Computed values

Task: estimate the rev-vdW-DF2//r2SCAN+rVV10 result for TaCl5 on α-cristobalite SiO2 (101) with 4.9 F per square nanometre (adsorbed without dissociation, 0.61/nm²) (remark: not checked against measurements).
Answer: adsorption energy (negative if bound) -0.41 eV

Q: What does rev-vdW-DF2 give for Al(CH3)3 on Al/Rh-terminated RhAl(110) with 3.0 preadsorbed CH2CHCH2 per nm² (cell cross-section 1.01 nm^2) (remark: this method missed its lab check on clean surfaces)?
A: The adsorption energy (negative if bound) is -1.17 eV and the change in adsorption energy from the clean surface (positive if weaker) is 0.30 eV.

Q: What does r2SCAN+rVV10//rev-vdW-DF2 give for CH3 adsorbed on Al-terminated γ-TiAl(110) precovered with 17.5 Al per nm² (1.37 nm² cell) (remark: the same calculation in rev-vdW-DF2 missed its lab check on clean surfaces; the slab's lower magnetic state isn't used)?
A: The adsorption energy (negative if bound) is -2.04 eV and the change in adsorption energy from the clean surface (positive if weaker) is -0.35 eV.

Task: estimate the rev-vdW-DF2 result for Ru(EtCp)2 adsorbed on Al/Ru-terminated RuAl(110) (remark: this method missed its lab check).
Answer: adsorption energy (negative if bound) -1.30 eV and formation energy (against Ru(s), CH4(g) and H2(g)) 12.82 eV

Q: What does rev-vdW-DF2//r2SCAN+rVV10 give for EtSH adsorbed on hydroxylated tetragonal SrTiO3(001), SrO-ended, with 3.3 OH that bridge two Sr and 3.3 lattice OH per nm² (coverage 0.83 per nm², intact) (remark: not checked against measurements; the real surface's reconstruction is left out; the surface is metastable, as it has a lower form; at best metastable, as a reacted form is lower in r2SCAN+rVV10)?
A: The adsorption energy (negative if bound) is -0.70 eV.

Task: estimate the rev-vdW-DF2 result for Rh(acac)3 adsorbed on Rh(211) precovered with 0.6 CH3 per nm² (1.78 nm² cell, acac: acetylacetonate) (remark: this method missed its lab check on clean surfaces).
Answer: adsorption energy (negative if bound) -2.82 eV and change in adsorption energy from the clean surface (positive if weaker) 0.01 eV

Q: What does optB88-vdW//rev-vdW-DF2 give for Si2H6 adsorbed on Si-terminated CoSi2(111) precovered with 9.9 Cl per nm² (1.12 nm² cell) (remark: the same calculation in rev-vdW-DF2 missed its lab check on clean surfaces; the surface itself rearranges; the layer has a lower arrangement that the search missed; may include a further rebuilding of the surface)?
A: The adsorption energy (negative if bound) is -0.38 eV and the change in adsorption energy from the clean surface (positive if weaker) is 0.04 eV.

Q: What does RPBE-D3//r2SCAN+rVV10 give for SiMe3(NMe2) adsorbed on hydroxylated α-Al2O3(0001), with 5.1 terminal OH and 5.1 bridging OH per nm² (adsorbed without dissociation, 0.73/nm²) (remark: not checked against measurements; a bond of the surface opens)?
A: The adsorption energy (negative if bound) is -0.68 eV.

Task: estimate the rev-vdW-DF2 result for atomic Cl adsorbed on Ru/Si-terminated CsCl-type RuSi(110) precovered with 3.1 PF3 per nm² (0.97 nm² cell) (remark: this method missed its lab check on clean surfaces).
Answer: adsorption energy (negative if bound) -2.99 eV and change in adsorption energy from the clean surface (positive if weaker) 0.05 eV

Q: What does RPBE-D3//r2SCAN+rVV10 give for NO on hydroxylated β-Ga2O3(010) with 5.8 nm⁻² terminal and 5.8 nm⁻² bridging OH (adsorbed without dissociation, 0.73/nm²) (remark: not checked against measurements)?
A: The adsorption energy (negative if bound) is -0.20 eV.

Q: What does HSE06-D3//r2SCAN+rVV10 give for SiH2Cl2 adsorbed on bare monoclinic WO3(001) (coverage 0.92 per nm², intact) (remark: not checked against measurements; at best metastable, as a reacted form is lower in r2SCAN+rVV10)?
A: The adsorption energy (negative if bound) is -0.69 eV.

Q: What does optB88-vdW//rev-vdW-DF2 give for H2O on the (321) surface of molybdenum precovered with 10.8 fluorine atoms per nm² (cell cross-section 1.11 nm^2) (remark: the same calculation in rev-vdW-DF2 missed its lab check on clean surfaces)?
A: The adsorption energy (negative if bound) is -0.49 eV.